We ran r²SCAN + spin-orbit coupling on p-type carriers in C$_{6}$H$_{16}$N$_{2}$O$_{10}$Te$_{2}$V$_{2}$ (P$\bar{1}$, no. 2) and found that its thermoelectric power at 900 K and a carrier density of 1e+18 cm⁻³ is 728 μV K⁻¹, its thermoelectric power at 900 K and a carrier density of 1e+19 cm⁻³ is 530 μV K⁻¹, its thermoelectric power at 900 K and a carrier density of 1e+20 cm⁻³ is 331 μV K⁻¹ and its thermoelectric power at 900 K and a carrier density of 1e+21 cm⁻³ is 132 μV K⁻¹.
We ran HSE06 + spin-orbit coupling on p-type carriers in Bi(SeO$_{3}$)Cl (P2$_{1}$2$_{1}$2$_{1}$, no. 19) (remark: The holes are so heavy that they may hop rather than move in bands, which the calculation assumes) and found that its thermoelectric power at 900 K and a carrier density of 1e+18 cm⁻³ is 815 μV K⁻¹, its thermoelectric power at 900 K and a carrier density of 1e+19 cm⁻³ is 617 μV K⁻¹, its thermoelectric power at 900 K and a carrier density of 1e+20 cm⁻³ is 418 μV K⁻¹ and its thermoelectric power at 900 K and a carrier density of 1e+21 cm⁻³ is 221 μV K⁻¹.
When electrons as charge carriers in AgGeF$_{5}$ (C2/c, no. 15) is calculated with HSE06 + spin-orbit coupling, the thermoelectric power at 900 K and a carrier density of 1e+18 cm⁻³ is -559 μV K⁻¹, the thermoelectric power at 900 K and a carrier density of 1e+19 cm⁻³ is -362 μV K⁻¹ and the thermoelectric power at 900 K and a carrier density of 1e+20 cm⁻³ is -176 μV K⁻¹.
We ran HSE06 + spin-orbit coupling on electrons in CdC6O4Cl2·3H2O (C2/c) and found that its thermoelectric power at 900 K and a carrier density of 1e+18 cm⁻³ is -744 μV K⁻¹, its thermoelectric power at 900 K and a carrier density of 1e+19 cm⁻³ is -546 μV K⁻¹, its thermoelectric power at 900 K and a carrier density of 1e+20 cm⁻³ is -347 μV K⁻¹ and its thermoelectric power at 900 K and a carrier density of 1e+21 cm⁻³ is -142 μV K⁻¹.
We ran r²SCAN + spin-orbit coupling on electrons as charge carriers in scandium indium sulfide ScInS$_{3}$ (Cmc2$_{1}$, no. 36) and found that its thermoelectric power at 900 K and a carrier density of 1e+18 cm⁻³ is -770 μV K⁻¹, its thermoelectric power at 900 K and a carrier density of 1e+19 cm⁻³ is -571 μV K⁻¹, its thermoelectric power at 900 K and a carrier density of 1e+20 cm⁻³ is -373 μV K⁻¹ and its thermoelectric power at 900 K and a carrier density of 1e+21 cm⁻³ is -177 μV K⁻¹.
We ran HSE06 + spin-orbit coupling on electrons as charge carriers in lithium molybdenum oxide Li$_{4}$MoO$_{5}$ (P$\bar{1}$, no. 2) and found that its thermoelectric power at 900 K and a carrier density of 1e+18 cm⁻³ is -817 μV K⁻¹, its thermoelectric power at 900 K and a carrier density of 1e+19 cm⁻³ is -618 μV K⁻¹, its thermoelectric power at 900 K and a carrier density of 1e+20 cm⁻³ is -420 μV K⁻¹ and its thermoelectric power at 900 K and a carrier density of 1e+21 cm⁻³ is -221 μV K⁻¹.
When electrons as charge carriers in scheelite lutetium niobate is calculated with HSE06 + spin-orbit coupling, the thermoelectric power at 900 K and a carrier density of 1e+18 cm⁻³ is -842 μV K⁻¹, the thermoelectric power at 900 K and a carrier density of 1e+19 cm⁻³ is -644 μV K⁻¹, the thermoelectric power at 900 K and a carrier density of 1e+20 cm⁻³ is -445 μV K⁻¹ and the thermoelectric power at 900 K and a carrier density of 1e+21 cm⁻³ is -246 μV K⁻¹.
We ran HSE06 + spin-orbit coupling on electrons in CdO (R3m) and found that its thermoelectric power at 900 K and a carrier density of 1e+18 cm⁻³ is -410 μV K⁻¹, its thermoelectric power at 900 K and a carrier density of 1e+19 cm⁻³ is -223 μV K⁻¹ and its thermoelectric power at 900 K and a carrier density of 1e+20 cm⁻³ is -83 μV K⁻¹.
When p-type carriers in CrB-type strontium monogermanide is calculated with r²SCAN + spin-orbit coupling (remark: The undoped crystal's own electrons and holes change the coefficient by 10 μV/K or more up to 10²¹ per cm³ at 300 K, up to 10²¹ at 600 K and up to 10²¹ at 900 K, and the second set's often at heavier doping and lower temperature too. Those values, of which some even have their sign reversed, hang on the overlap, and on giving electrons and holes the same relaxation time. r2SCAN can close a real gap), the thermoelectric power at 900 K and a carrier density of 1e+18 cm⁻³ is -16 μV K⁻¹, the thermoelectric power at 900 K and a carrier density of 1e+19 cm⁻³ is -16 μV K⁻¹, the thermoelectric power at 900 K and a carrier density of 1e+20 cm⁻³ is -16 μV K⁻¹ and the thermoelectric power at 900 K and a carrier density of 1e+21 cm⁻³ is -13 μV K⁻¹.
When p-type carriers in barium lanthanum zinc oxide BaLa$_{2}$ZnO$_{5}$ (I4/mcm, no. 140) is calculated with r²SCAN + spin-orbit coupling, the thermoelectric power at 900 K and a carrier density of 1e+18 cm⁻³ is 754 μV K⁻¹, the thermoelectric power at 900 K and a carrier density of 1e+19 cm⁻³ is 556 μV K⁻¹, the thermoelectric power at 900 K and a carrier density of 1e+20 cm⁻³ is 360 μV K⁻¹ and the thermoelectric power at 900 K and a carrier density of 1e+21 cm⁻³ is 178 μV K⁻¹.
We ran HSE06 + spin-orbit coupling on p-type carriers in dittmarite-type KMgPO$_{4}$·H$_{2}$O (remark: The holes are so heavy that they may hop rather than move in bands, which the calculation assumes) and found that its thermoelectric power at 900 K and a carrier density of 1e+18 cm⁻³ is 938 μV K⁻¹, its thermoelectric power at 900 K and a carrier density of 1e+19 cm⁻³ is 740 μV K⁻¹, its thermoelectric power at 900 K and a carrier density of 1e+20 cm⁻³ is 542 μV K⁻¹ and its thermoelectric power at 900 K and a carrier density of 1e+21 cm⁻³ is 343 μV K⁻¹.
We ran r²SCAN + spin-orbit coupling on electrons in ScAuSi (P-6m2) (remark: The undoped crystal's own electrons and holes change the coefficient by 10 μV/K or more up to 10²¹ per cm³ at 300 K, up to 10²¹ at 600 K and up to 10²¹ at 900 K, and the second set's often at heavier doping and lower temperature too. Those values, of which some even have their sign reversed, hang on the overlap, and on giving electrons and holes the same relaxation time. r2SCAN can close a real gap. HSE06 gives these bands no gap) and found that its thermoelectric power at 900 K and a carrier density of 1e+18 cm⁻³ is 10 μV K⁻¹, its thermoelectric power at 900 K and a carrier density of 1e+19 cm⁻³ is 10 μV K⁻¹, its thermoelectric power at 900 K and a carrier density of 1e+20 cm⁻³ is 7 μV K⁻¹ and its thermoelectric power at 900 K and a carrier density of 1e+21 cm⁻³ is -18 μV K⁻¹.